Computed values

Compound	Symmetry	Method	Result
MgZn	Pmma	DFT-r2SCAN	Zn 3d orbital occupancy per atom 10; mean energy of the filled zinc 3d states measured from the Fermi level -7.68 eV
Sr10InRu4O20	I4/m	DFT-r2SCAN	4d-projected local density of states at the Fermi level per eV per strontium atom 0.009; 5s-projected local density of states at the Fermi level per eV per indium atom 0.00; 5p-projected local density of states at the Fermi level per eV per indium atom 0.002; 4d-projected local density of states at the Fermi level per eV per ruthenium atom 0.30; 2p-projected local density of states at the Fermi level per eV per oxygen atom 0.026
Li3Ru2O6	C2/m	DFT-r2SCAN	E_f -1.58 eV per atom
Sc3CoGa3	C2/m	DFT-r2SCAN	nearest-neighbour bond length d(Co–Ga) 2.34 Å; closest Ga–Ga contact distance 2.52 Å; nearest-neighbour bond length d(Sc–Ga) 2.79 Å
ZrTiSnO6	P42nm	r2SCAN shifted to the HSE06 gap	static refractive index n(0) 2.13; high-frequency dielectric constant ε∞ 4.53; optical constant n at 589 nm 2.19; optical birefringence (λ → ∞) 0.118; birefringence at 589 nm 0.123; Vd 26
Li2AgP4O12	P-1	DFT-r2SCAN	mean Bader atomic volume of lithium 3.2 Å³; mean Bader atomic volume of silver 18.4 Å³; mean Bader atomic volume of phosphorus 2.9 Å³; mean Bader atomic volume of oxygen 16.3 Å³
TiNb2Sn	P4/mmm	DFT-r2SCAN	real part of the dielectric function at 633 nm 1.9; absorptive part ε2 of the complex permittivity for 633 nm light 26
Sc4Zn3In	R-3m	DFT-r2SCAN	Im ε_inter at ħω = 3 eV 13; Im ε_inter at ħω = 5 eV 7.4
WMoSe4	P-3m1	r2SCAN+rVV10	mean Bader atomic volume of tungsten 14.2 Å³; mean Bader atomic volume of molybdenum 13.8 Å³; mean Bader atomic volume of selenium 24.0 Å³
SrSc2Ni3	P4/mmm	DFT-r2SCAN	average Sr Bader charge 1.15 e; average Sc Bader charge 1.47 e; average Ni Bader charge -1.36 e
Cs2SnP2Se6	P21/c	r2SCAN+rVV10	Cs 5p orbital occupancy per atom 6.0; cesium 5p band centre (filled states only, valence band top at zero) -7.92 eV; Sn 5s orbital occupancy per atom 1.9; tin 5s band centre (filled states only, valence band top at zero) -5.15 eV; Sn 5p orbital occupancy per atom 1.8; P 3p orbital occupancy per atom 3.0
CaLa3Ti4O12	Pm	r2SCAN+U	E_f -3.54 eV per atom